Calculations on the reaction Ru(Me-amd)2(CO)2* → Ru(Me-amd)(CO)2* + Me-amd* on Ru(0001) precovered with 13.2 Al per nm² (1.59 nm² cell, Me-amd: N,N'-dimethylacetamidinate) with r2SCAN+rVV10//rev-vdW-DF2 (remark: the same calculation in rev-vdW-DF2 missed its lab check on clean surfaces' barriers; the surface itself rearranges; the search may have missed a lower arrangement of the layer; DFT didn't follow the whole path) yield an energy of the activated complex relative to the reactant in the gas phase of -2.04 eV.
Calculations on the reaction MoH2Cp2* → MoH2(Cp)* + (Cp)* on Mo(110) precovered with 11.4 O per nm² (1.75 nm² cell) with rev-vdW-DF2 (remark: this method missed its lab check on clean surfaces' barriers; the layer has a lower arrangement that the search missed; the barrier may be far too high, as the path may not begin at the reactant's lowest pose; the saddle has no imaginary mode on a rigid slab; the layer rearranges into a higher form than its reference, and a lower one may exist) yield an energy of the activated complex relative to the reactant in the gas phase of -1.53 eV.
Calculations on the reaction Ir(CH2CHCH2)(CO)3* → Ir(CH2CCH2)(CO)3* + H* on Ir(211) precovered with 2.2 CH2CHCH2 per nm² (1.82 nm² cell) with optB88-vdW//rev-vdW-DF2 (remark: the same calculation in rev-vdW-DF2 missed its lab check on clean surfaces' barriers) yield an energy of the activated complex relative to the reactant in the gas phase of -2.97 eV and a change in transition-state energy from the clean surface, with both energies relative to the gas of 0.81 eV.
Calculations on the reaction Rh(CH2CHCH2)3* → Rh(CH2CHCH2)2* + CH2CHCH2* on Rh(111) precovered with 7.6 CO per nm² (1.57 nm² cell) with rev-vdW-DF2 (remark: this method missed its lab check on clean surfaces' barriers; the path may rise further; any barrier to entering the layer is left out; only an estimate, as no saddle converged) yield an energy of the activated complex relative to the reactant in the gas phase of -1.64 eV.